First-principles data

r2SCAN+rVV10 with HSE06 band edges run on ZrS2 (P63mc, No. 186), vacancy on the Zr sublattice (V_Zr) finished: emission width at 300 K (electron capture at charge -1) = 0.32 eV
r2SCAN meta-GGA run on larnite (Ca2SiO4), neutral vacancy on the Ca sublattice (V_Ca), site 4e at 0.3 0.66 0.57, Ca-rich finished: unrelaxed formation energy = 10.67 eV, change of net moment = 0.0 μB
HSE06 hybrid DFT run on KLaS2 (R-3m), K vacancy finished: transition level above valence band (+1/-1) = 0.70 eV, transition level below conduction band (+1/-1) = 2.78 eV
r2SCAN+rVV10 run on Sn0.25Pb0.75O (P4/nmm, No. 129), configurationally random alloy finished: formation energy = -1.32 eV/atom
r2SCAN meta-GGA run on SnRhZr (P-62c, No. 190), neutral vacancy on the Sn sublattice (V_Sn), Sn-rich (remark: ends as Rh on Sn's site beside a vacancy of Rh) finished: formation energy = 2.63 eV
r2SCAN with HSE06 band edges run on Sr2ScSbO6 (P21/c), O vacancy, site 4e at 0.31 0.23 0.03, in the growth that favours it most (remark: further charges may be stable) finished: formation energy with Fermi level at valence band top (charge +2) = -3.78 eV, formation energy with Fermi level at valence band top (charge +1) = -1.19 eV, formation energy with Fermi level at valence band top (charge 0) = 1.44 eV
HSE06 hybrid DFT run on Sn2Mg6Ge(001) surface (Immm, No. 71), terminated by a half layer of Mg2Ge, with Mg2Sn beneath, from the bulk band edges finished: electron affinity = 3.26 eV
r2SCAN meta-GGA run on Sr2Hf3O8 (C2/m), (100) surface, ending in Sr over 4 O, from the bulk band edges finished: ionization energy = 3.63 eV
HSE06 hybrid DFT run on Ba2SiTe4(10-1) surface (P21/m, No. 11), Ba-terminated, with Te beneath, from the bulk band edges finished: ionization energy = 4.36 eV
HSE06 hybrid DFT run on SnCdCu2Se2S2 (C2, No. 5), Dy-on-Cd substitution (Dy_Cd) (remark: 4f levels left out) finished: transition level above valence band (+1/0) = 0.86 eV, transition level below conduction band (+1/0) = 0.00 eV
r2SCAN meta-GGA run on BiKP2S6(100) surface (P21, No. 4), S-terminated, with S beneath finished: outer atoms move out from slab middle (S) = -0.05 Å
r2SCAN+rVV10 run on La6Ir2TeSe3 (C2/m), (001) surface, ending in half a plane of Te over La finished: surface energy = 0.96 J/m2
r2SCAN meta-GGA run on Ti6ZnN4 (Cmcm, No. 63) finished: formation energy = -1.53 eV/atom
r2SCAN meta-GGA run on C15 LaMg2 (Fd-3m), (111) surface, ending in half a plane of Mg over La finished: outer atoms move out from slab middle (Mg) = -0.22 Å
RPA+ on r2SCAN's orbitals run on GaN, Cr_i migration, charge state +3, unpaired electrons: 3 (remark: this method missed its lab check) finished: migration barrier (within the (0 0 1) plane) = 2.21 eV
r2SCAN with HSE06 band edges run on In2HgCu2S5 (Cm, No. 8), vacancy on the Cu sublattice (V_Cu), site 2a at 0.19 0 0.19 finished: transition level above valence band (0/-1) = 0.03 eV, transition level below conduction band (0/-1) = 0.72 eV
r2SCAN+rVV10 with HSE06 band edges run on skippenite (Bi2TeSe2) (R-3m, No. 166), Ni-on-Bi substitution (Ni_Bi) (remark: further charges may be stable) finished: unpaired electrons (charge +1) = 0.00, unpaired electrons (charge -1) = 2, unpaired electrons (charge -3) = 0.00
r2SCAN meta-GGA run on V2TiN(001) surface (P4/nmm, No. 129), TiN-terminated, with V beneath finished: outer atoms move out from slab middle (N) = 0.08 Å, outer atoms move out from slab middle (Ti) = -0.15 Å
r2SCAN meta-GGA run on SnZnZr6(110) surface (Pm-3, No. 200), terminated by a half layer of Zr, with 2 Zr and 2 Zr beneath finished: work function = 3.44 eV
r2SCAN+rVV10 run on ordered SnTe0.5Se1.5 (Pm, No. 6) finished: volume = 28.0 Å³/atom
r2SCAN meta-GGA run on NbLa3O7(110) surface (C2221, No. 20), O-terminated, with O and 2 O beneath, from the bulk band edges finished: electron affinity = 2.95 eV
r2SCAN with HSE06 band edges run on ScCuS2 (P3m1, No. 156) finished: p type limit above valence band = 0.04 eV, n type limit below conduction band = 0.87 eV
HSE06 hybrid DFT run on 1T-HfS2 (P-3m1, No. 164), W-on-Hf substitution (W_Hf) finished: transition level above valence band (+2/+1) = 0.36 eV, transition level below conduction band (+2/+1) = 1.52 eV, transition level above valence band (+1/0) = 0.73 eV, transition level below conduction band (+1/0) = 1.14 eV, transition level above valence band (0/-1) = 1.11 eV, transition level below conduction band (0/-1) = 0.77 eV
DD-RSH-CAM run on C6H11N3 (C2/c, No. 15), vacancy on the H sublattice (V_H), site 8f at 0.25 0.42 0.23 finished: transition level above valence band (+1/0) = 3.56 eV, transition level below conduction band (+1/0) = 3.98 eV, transition level above valence band (0/-1) = 5.90 eV, transition level below conduction band (0/-1) = 1.64 eV
PBE0 run on ordered Hf0.5Zr0.5O2 (Pc, No. 7), Al–Ga defect pair (Al_Zr–Ga_Hf), an ordered alloy (remark: some electrons of Al_Zr–Ga_Hf(-4) may be the host's own; the host may rearrange around Al_Zr–Ga_Hf(-4)) finished: transition level above valence band (-2/-4) = 5.80 eV
r2SCAN meta-GGA run on La4V5Si4O22 (C2/m), (100) surface, ending in LaO2 over O finished: work function = 3.49 eV
HSE06 hybrid DFT run on AgLaOS(102) surface (P4/nmm, No. 129), AgO-terminated, with S beneath, from the bulk band edges finished: ionization energy = 5.17 eV
r2SCAN meta-GGA run on ZnTe, Au_i migration, charge state +1 (remark: The lowest form's or the saddle's largest moves, in the smaller cell and then in HSE06, add up to over 0.8 Å, so HSE06's value is less sure) finished: migration barrier (in all three dimensions) = 0.28 eV
HSE06 hybrid DFT run on ordered GeSe0.5S0.5 (P21/m, No. 11), F-on-Se substitution (F_Se) finished: transition level above valence band (+1/-1) = 1.05 eV, transition level below conduction band (+1/-1) = 0.50 eV
r2SCAN meta-GGA run on Ca4N2S(001) surface (Cmcm, No. 63), terminated by a half layer of CaS, with Ca beneath, from the bulk band edges finished: electron affinity = 1.26 eV
r2SCAN meta-GGA run on FeNi3 (I4/mmm), dilute Al solute (remark: it replaces Fe; with a chemical potential of -0.24 eV for the replaced atom) finished: heat of solution from its element = -1.18 eV
HSE06 hybrid DFT run on monoclinic HfO2 (P21/c, No. 14), C–W defect pair (C_O–W_Hf) (remark: the host may rearrange around C_O–W_Hf(+4); C_O–W_Hf can rearrange into a lower defect) finished: net spin moment (charge +4) = 0 μB